DFT results

1. IrP3O9 (P-1): DFT (r2SCAN) position of the strongest infrared absorption band 1171 cm^-1, intensity of the strongest infrared line 2187 km/mol, total IR intensity 10827 km/mol, maximum polar-mode LO frequency ωLO 1274 cm^-1
2. cubic thallium iodide: r2SCAN+rVV10 and r2SCAN position of the strongest infrared absorption band 35 cm^-1, intensity of the strongest infrared line 184 km/mol, total IR intensity 184 km/mol, maximum polar-mode LO frequency ωLO 88 cm^-1